According to DFT (LDA), ordered Sn0.5Ge0.5Se0.5Te0.5 in P21/m (under uniaxial strain of +1% in the [010] direction) has a softest optical mode frequency at q = 0 (negative if unstable) of 31.08 cm^-1.